DFT results

## LaCN2Cl [P21/m, #11], (001) in-plane biaxial strain of -2.4%
revTPSS results
strain energy per atom: 12.39 meV/atom
⟨σ∥⟩ (tension positive): -5.171 GPa

## Ca2PdAu3In2 [P3m1, #156], (0001) in-plane biaxial strain of +2%
MACE-MPA-0 (machine-learned potential) results
strain energy per atom: 6.576 meV/atom
⟨σ∥⟩ (tension positive): 2.269 GPa

## fcc Ag, (111) in-plane biaxial strain of +0.75%
DFT-HSE06 results
remark: doubtful: the k-mesh, or the interpolation on it, may be too coarse
strain energy per atom: -0.091 meV/atom
⟨σ∥⟩ (tension positive): 0.293 GPa

## davemaoite (CaSiO3) [Pm-3m, #221], -4.5% [001] uniaxial strain
rigid-ion Morse (force field) results
strain energy per atom: 9.881 meV/atom
tension-positive uniaxial stress: -7.494 GPa

## Nb2MoIr3Co6 [Pmmm, #47], (001) in-plane biaxial strain of -1.2%
PET-OMat-S (machine-learned potential) results
strain energy per atom: 4.539 meV/atom
⟨σ∥⟩ (tension positive): -4.753 GPa

## CoPtPdNi5 [P4/mmm, #123], -1% [110] uniaxial strain
SevenNet-l3i5 (machine-learned potential) results
strain energy per atom: 0.665 meV/atom
tension-positive uniaxial stress: -1.750 GPa

## Y3ScO6 [R3, #146], -0.8% [0001] uniaxial strain
DFT-r2SCAN results
strain energy per atom: 0.403 meV/atom
tension-positive uniaxial stress: -1.177 GPa

## Ga2Al2BAs5 [R3m, #160], -1.2% [0001] uniaxial strain
DFT-r2SCAN results
strain energy per atom: 1.545 meV/atom
tension-positive uniaxial stress: -1.973 GPa

## CrSn2 [P6222, #180], (0001) in-plane biaxial strain of -0.75%
SevenNet-0 (machine-learned potential) results
strain energy per atom: 0.536 meV/atom
⟨σ∥⟩ (tension positive): -0.522 GPa

## HfZr2PtAu2Al3 [Amm2, #38], (001) in-plane biaxial strain of -1.5%
SevenNet-0 (machine-learned potential) results
strain energy per atom: 2.348 meV/atom
⟨σ∥⟩ (tension positive): -1.265 GPa

## NbPt3 [Pm-3m, #221], -1.5% [001] uniaxial strain
MACE-MPA-0 (machine-learned potential) results
strain energy per atom: 2.120 meV/atom
tension-positive uniaxial stress: -2.826 GPa

## SiTe [Cmc21, #36], +0.75% [001] uniaxial strain
rev-vdW-DF2 results
strain energy per atom: 0.324 meV/atom
tension-positive uniaxial stress: 0.654 GPa

## KMgBiI6 [P312, #149], (0001) in-plane biaxial strain of +1%
r2SCAN+rVV10 results
strain energy per atom: 0.813 meV/atom
⟨σ∥⟩ (tension positive): 0.318 GPa

## YCo3 [R-3m, #166], +1.6% [0001] uniaxial strain
MACE-MPA-0 (machine-learned potential) results
strain energy per atom: 1.757 meV/atom
tension-positive uniaxial stress: 2.418 GPa

## CePt4In [F-43m, #216], (001) in-plane biaxial strain of -1%
DFT-r2SCAN results
strain energy per atom: 2.689 meV/atom
⟨σ∥⟩ (tension positive): -2.376 GPa

## Pb5CdSe3Te3 [P3m1, #156], under biaxial strain of -4.5% in the (11-20) plane, other dimensions fixed
DFT-HSE06 results
remark: doubtful: two programs disagree under PBEsol
strain energy per atom: 48.43 meV/atom

## X2-Sc2SiO5, (001) in-plane biaxial strain of +0.75%
DFT-r2SCAN results
strain energy per atom: 1.014 meV/atom
⟨σ∥⟩ (tension positive): 1.957 GPa

## TaTiAl10 [R-3, #148], (11-20) in-plane biaxial strain of -1%
MACE-MPA-0 (machine-learned potential) results
strain energy per atom: 2.329 meV/atom
⟨σ∥⟩ (tension positive): -2.423 GPa

## HgIn4Sb4Se [R3m], +1.6% uniaxial strain along [11-20], other dimensions held
DFT-r2SCAN results
strain energy per atom: 1.920 meV/atom
tension-positive uniaxial stress: 1.146 GPa

## Bi2Te3 [Fdd2, #43], under biaxial strain of +2% in the (100) plane, other dimensions fixed
DFT-PBEsol results
strain energy per atom: 4.289 meV/atom
⟨σ∥⟩ (tension positive): 0.955 GPa

## BaRh3Zn2 [P6/mmm], -3.6% biaxial strain in the (0001) plane
r2SCAN+SOC results
strain energy per atom: 32.47 meV/atom
⟨σ∥⟩ (tension positive): -8.582 GPa

## Ti4RuFe3 [I4/mmm, #139], (001) in-plane biaxial strain of -2.25%
SevenNet-l3i5 (machine-learned potential) results
strain energy per atom: 13.79 meV/atom
⟨σ∥⟩ (tension positive): -7.500 GPa

## Cd3STe2 [Imm2, #44], (001) in-plane biaxial strain of -1%
DFT-r2SCAN results
strain energy per atom: 0.988 meV/atom
⟨σ∥⟩ (tension positive): -0.432 GPa

## Ti8CoPd3 [P4/mmm], +2% biaxial strain in the (110) plane
MACE-MPA-0 (machine-learned potential) results
strain energy per atom: 6.442 meV/atom
⟨σ∥⟩ (tension positive): 3.095 GPa